Calculated properties

Mo₃Ti, thin (010)-oriented layer, ~9 Å thick ({110} of the parent cubic lattice), outermost Ti replaced by Al | HSE06 | calculated energy gap 0.0 eV
tetragonal NpSbSe (P4/nmm, tetragonal), neutral Sb self-interstitial, 24-atom supercell, referenced to the pure elements | HSE06 (remark: doubtful: it includes the strain energy of another functional's geometry) | defect formation enthalpy ΔH_f 4.4 eV
monoclinic Hf₃S₂Se₆Ti (C2/m, monoclinic), 2D sheet, number of layers: 1 | r2SCAN+D3(BJ) | ionization potential (IP) 5.8 eV
tetragonal Ag₂LaSi₂ (I4/mmm, tetragonal) | r2SCAN | average DOS within approximately ±0.2 eV of the Fermi level 0.247 states/eV per atom
orthorhombic Pd₃Ti₂V₄ (Fmm2, orthorhombic) | r2SCAN | volume per atom 15 Å³/atom
cubic CaCu₄In (F4̄3m, cubic), substitutional Ti on the Ca site, 1/4 substitution | TM (remark: doubtful: it includes the strain energy of another functional's geometry) | energy of substitution 0.2 eV
Heusler Co2MnGa (Fm-3m), W substituting for Mn, 1 in 8 | PBEsol | average DOS within approximately ±0.4 eV of the Fermi level 0.563 states/eV per atom | electron spin polarization in an energy window around E_F 63.35 % | total magnetization of the cell 31.23 μ_B | largest local magnetic moment (spin contribution) 2.777 μ_B
Ga3Al2P4Sb (Cm), (010) surface, 7.9 Å film | MS1 | calculated min. direct gap 1.618 eV
zircon LuO₄V, substitutional Ni on the vanadium site, 1/6 substitution | r2SCAN | unit-cell edge length a 7.006 Å | unit cell dimension c 6.226 Å | average distance from the dopant site to its 4 nearest neighbors 1.737 Å | per-atom volume change ΔV/V_0 -0.089 %
monoclinic As₄Ga₂Sr₃ (C2/m, monoclinic) | SG4 | average DOS within approximately ±0.4 eV of the Fermi level 0.128 states/eV per atom
M'-LuO₄Ta (P2/c, monoclinic), substitutional Au on the Ta site, 1/4 substitution | HSE06 (remark: doubtful: it includes the strain energy of another functional's geometry) | energy of substitution 12.9 eV
SrMgLaIn (F-43m), (110) surface, 5.6 Å film | PBEsol | workfunction 2.8 eV
Ag6Al (R-3) | r2SCAN-L | average DOS within approximately ±0.4 eV of the Fermi level 0.289 states/eV per atom
Al₄Cr, thin (101)-oriented layer, ~12 Å thick ({215} of the parent tetragonal lattice) | vdW-DF-cx (remark: doubtful) | workfunction 4.3 eV
Cu2HgSiS4 (Pmn21), Ca substituting for Cu, 1 in 8 | HSE06 (remark: doubtful: it includes the strain energy of another functional's geometry) | energy of substitution -1.4 eV
triclinic As₃In₄Sb (P1, triclinic), substitutional Ge on the Sb site, 1/4 substitution | PBEsol | energy of substitution 0.7 eV
InGa3Al4Sb8 (C2) | HSE06 | Sb–neighbour distance averaged over the 4 closest atoms 2.687 Å
orthorhombic CdF₈Mg₃ (Cmmm, orthorhombic), neutral missing F atom (next to 3 Mg), 24-atom supercell, referenced to the pure elements | SevenNet-l3i5 (machine-learned potential) | defect formation enthalpy ΔH_f 5.8 eV
tetragonal Al₅Ni₂Ti (I4/mmm, tetragonal) | SG4 | average DOS within approximately ±0.2 eV of the Fermi level 0.315 states/eV per atom
orthorhombic MoSiZr (Pnma, orthorhombic) | PBEsol | E_form -0.8 eV per atom
CaPt6B2 (P6/mmm) | SG4 (remark: doubtful: it includes the strain energy of another functional's geometry) | E_form -0.5 eV per atom
tetragonal Ca₂Ge₃Pd₄Zn (P4̄m2, tetragonal), substitutional Ag on the Pd site (site 1 of 3), 1/16 substitution | HSE06 | energy of substitution 1.5 eV
monoclinic S₄TeZr (C2/m, monoclinic), 2D sheet, N = 2 layers | LDA | hole effective mass m_h* harmonically averaged over directions 0.216 m_0
tetragonal RhSn₂ (I4/mcm, tetragonal), substitutional Ga on the Sn site, 1/16 substitution | HSE06 | average DOS within approximately ±0.4 eV of the Fermi level 0.286 states/eV per atom
MnCoFe2Pt4Pd2Ni2 (Pm) | HSE06 | average DOS within approximately ±0.4 eV of the Fermi level 0.316 states/eV per atom | electron spin polarization in an energy window around E_F -20.48 % | largest local magnetic moment (spin contribution) 4.107 μ_B
rhombohedral Al₂Cr₂V₃ (101̄1) (R3̄m, rhombohedral), slab thickness = 14.3 Å | r2SCAN (remark: doubtful) | workfunction 4.3 eV
cubic Ag₇Al (Fm3̄m, cubic), substitutional Ge on the Al site, 1/4 substitution | r2SCAN | average DOS within approximately ±0.4 eV of the Fermi level 0.233 states/eV per atom
tetragonal CoIrTa₄ (P4/mcc, tetragonal), neutral antisite Co on the Ir sublattice, periodic cell with 24 atoms | r2SCAN | average outward displacement of the defect's nearest neighbors -0.053 Å | maximum change in position of a host atom 0.056 Å
triclinic AsIn₄Na₄P₃ (P1, triclinic) | SevenNet-l3i5 (machine-learned potential) | S-wave velocity of the polycrystalline material 1.758 km/s | Debye temperature derived from elastic moduli 196.1 K
Nb2IrAl3, (10-10) film, about 9 Å thick (on the ordered crystal's own axes), with Co for the outermost Al | HISS | average DOS within approximately ±0.2 eV of the Fermi level 0.272 states/eV per atom | electron spin polarization in an energy window around E_F -4.14 % | largest local magnetic moment (spin contribution) 2.335 μ_B
monoclinic Au₂Cu₃La₂Pt (Cm, monoclinic) | r2SCAN | Cu–neighbour distance averaged over the 5 closest atoms 2.637 Å | Pt–neighbour distance averaged over the 5 closest atoms 2.784 Å
orthorhombic Au₅Cu₆Ni (Cmmm, orthorhombic), neutral missing Au atom (site 3 of 3), periodic cell with 36 atoms | optB88-vdW | average DOS within approximately ±0.4 eV of the Fermi level 0.358 states/eV per atom